formula	symmetry	case	theory	remark	result
PtCu3	I4/mmm	-	WC	-	near-Fermi-level density of states (DOS, window half-width ≈ 0.2 eV) 0.328 states/eV per atom; average band velocity magnitude at E_F 7.437 10⁵ m/s
Cu3AsS4	Pmn21	I substituting for S (site 2 of 3), 1 in 16	r2SCAN	-	substitutional energy 1.19 eV
CuAl6	I4/mmm	Ag substituting for Cu, 1 in 5	PBEsol	-	near-Fermi-level density of states (DOS, window half-width ≈ 0.4 eV) 0.345 states/eV per atom
Ca2MgCu3Sn4	C222	Li substituting for Ca, 1 in 6	PBEsol	-	near-Fermi-level density of states (DOS, window half-width ≈ 0.4 eV) 0.378 states/eV per atom
Pb2CdSnTe4	P2/m	-	LDA	-	formation energy -0.30 eV per atom
BaPdRhGe2	I-4m2	neutral Ge antisite on the Rh site, 25-atom cell	r2SCAN	-	near-Fermi-level density of states (DOS, window half-width ≈ 0.4 eV) 0.487 states/eV per atom
Sc3ZrO	Cm	neutral Sc monovacancy (site 2 of 4), 30-atom cell, from the pure elements	HSE06	doubtful: it includes the strain energy of another functional's geometry	formation energy 2.19 eV
PrGeSi	Imma	-	r2SCAN	doubtful: it relaxed to a cell whose proportions differ from the given one's by over 8%	atomic volume 22.1 Å³ per atom